Simulation summary

amorphous In-Zn mixed oxide with a molar In-to-Zn ratio of 2:1, O atom (neighbours Zn at 1.86 Å (which has 4 O), Zn at 1.90 Å (4 O), In at 2.09 Å (6 O); 2.34 Å from the defect) at interstitial H (charge -1; as H on metal; nearest metals In at 1.9 Å, In at 2.0 Å, Zn at 2.5 Å, Zn at 2.8 Å and In at 3.0 Å) by LAK on r2SCAN geometries (remark: such values missed their lab check; a learned potential made the glass; usually not the lowest form at this charge) -> oxygen-17 quadrupolar coupling C_Q 5.09 MHz, η_Q 0.48
non-crystalline In–Ga–Zn oxide with [In]:[Ga]:[Zn] = 1:1:2, Zn atom (neighbours O at 1.97, 1.99 and 2.01 Å; H at 1.70 Å; nearest metal Zn at 2.60 Å; 1.7 Å from the defect) at an O vacancy with one H 4.8 Å away (charge -1; as H on metal; the missing O was bonded to 1 In and 2 Zn; the metals nearest to the vacant site are In at 1.4 Å, Zn at 2.0 Å, Zn at 2.5 Å, Zn at 3.1 Å and Zn at 3.3 Å) by HSE06 on r2SCAN geometries (remark: such values missed their lab check; a learned potential made the glass; metals trap two of the electrons, and in HSE06 such forms are almost never as stable as charge +1) -> ⁶⁷Zn NMR quadrupolar coupling parameter C_Q -21.9 MHz, η_Q 0.56
reaction Co(acac)3* → Co(CH3C(O)CHC(CH2)O)(acac)2* + H* on Si-terminated CoSi2(111) precovered with 2.0 acac per nm², 1.49 nm² cell, acac: acetylacetonate by harmonic transition-state theory on r2SCAN+rVV10//rev-vdW-DF2 (remark: the same calculation in rev-vdW-DF2 missed its lab check on clean surfaces' barriers; may be too fast, as any rise to the separated fragments isn't counted) -> log10 of the rate constant of the forward reaction in s⁻¹ at 200 °C 0.2, log10 of the rate constant of the forward reaction in s⁻¹ at 300 °C 2.3, log10 of the rate constant of the forward reaction in s⁻¹ at 400 °C 3.7, common logarithm of the reaction probability per surface collision from the gas phase at 300 °C, layer blocking not included -8.5
gas-phase ion-pair formation e⁻ + AsCl2(hmds) → AsCl(hmds)⁺ + Cl⁻ + e⁻, hmds: bis(trimethylsilyl)amido by ωB97M-V//ωB97X-D3(BJ) (remark: not checked against measurements) -> reaction threshold energy from thermochemistry at 0 K 6.36 eV
Si2Cl6* → SiCl2SiCl3* + Cl* on I-precovered, Si-terminated TaSi2(10-12) (5.2 I/nm²), 1.53 nm² of surface per periodic cell by harmonic transition-state theory on optB88-vdW//rev-vdW-DF2 (remark: the same calculation in rev-vdW-DF2 missed its lab check on clean surfaces' barriers; the saddle has no imaginary mode on a rigid slab; may be too fast, as any rise to the separated fragments isn't counted) -> log10 of the rate constant of the forward reaction in s⁻¹ at 200 °C -3.3, log10 of the rate constant of the forward reaction in s⁻¹ at 300 °C -0.7, log10 of the rate constant of the forward reaction in s⁻¹ at 400 °C 1.1, common logarithm of the reaction probability per surface collision from the gas phase at 300 °C, layer blocking not included -11.3
RhCl3* on Si-terminated RhSi(011) (MnP prototype, b < a < c) at a preadsorbed Rh coverage of 20.2 nm⁻², 1.58 nm² of surface per periodic cell by r2SCAN+rVV10//rev-vdW-DF2 (remark: the same calculation in rev-vdW-DF2 missed its lab check on clean surfaces; an adsorbed state may be short-lived; it may split as it lands) -> binding energy to the surface (negative if bound) -6.79 eV
clean Ta(110), Cl atom (bonded to Mo) of intact adsorbed MoCl5, at a coverage of 0.81/nm² by r2SCAN+rVV10 (remark: at best metastable, as a reacted form is lower) -> d(Cl–Mo) 2.37 Å, height along the surface normal, measured from the adsorbate-free slab's topmost heavy atom 4.3 Å
h-boron nitride (P6_3/mmc), O(N)–Mg(B) pair, at the measured lattice, charge +1, spin 1/2, about Cs symmetry, nucleus: Mg with 1 O at 1.95 Å and 3 N at 1.95 to 2.12 Å, part of the defect, 1.95 Å from the atom with the most spin by hybrid DFT (HSE06) (remark: the isotropic part lacks core polarization) -> isotropic hyperfine constant a(²⁵Mg) 10.4 MHz, b(²⁵Mg) = (A∥ − a)/2 -0.65 MHz
hexagonal lanthanum(III) oxide (P-3m1), O(i)–Y(La) pair, charge +2, on the O site with 4 La at 2.37 to 2.45 Å, atom: O with 1 O at 1.47 Å, 1 Y at 2.33 Å and 3 La at 2.48 to 3.21 Å, part of the defect by HSE06 ΔSCF on r2SCAN geometries (remark: such values missed their lab check) -> ΔE_B(O 1s) relative to the perfect-crystal O site average 3.28 eV
the reaction CH3CH(CH3)OH* → CH3C(CH3)OH* + H* on Ru(0001) precovered with 1.3 PhEt per nm², 1.59 nm² cell, PhEt: ethylbenzene by r2SCAN+rVV10//rev-vdW-DF2 (remark: the same calculation in rev-vdW-DF2 missed its lab check on clean surfaces' barriers; any barrier to entering the layer is left out) -> apparent activation energy relative to the gas-phase reactant -0.22 eV
intermediate of the gas-phase ligand exchange Rh(C2H4)2(acac) + AlCl3 → Rh(C2H4)2Cl + Al(acac)Cl2, singlet, with both the old and the new bonds; acac: acetylacetonate by ωB97X-D3(BJ) -> scissile Rh–O bond distance 2.18 Å, Mayer bond order of the reaction's scissile Rh–O bond 0.11, scissile Al–Cl bond distance 2.41 Å, Mayer bond order of the reaction's scissile Al–Cl bond 0.50, r(Rh–Cl) for the bond made in the reaction 2.36 Å, rhodium-chlorine bond order from Mayer analysis for the bond that the reaction forms 0.62
polar orthorhombic hafnium dioxide (Pca2_1), Sr(Hf)–Si(Hf) pair, most stable geometry for each charge state by hybrid DFT (HSE06) (remark: not checked against measurements) -> Ω_rel for q = -2 with E_F at the valence-band maximum 10.8 Å³, relaxation volume in charge state -2 with the Fermi level at the conduction band minimum 8.0 Å³, slope of defect formation energy vs. (001) biaxial tensile strain, charge state -2, Fermi level at VBM -199 meV/%, dE_f/dε (uniaxial stress ∥ [100], tensile ε > 0, q = -2, E_F = E_VBM) -27 meV/%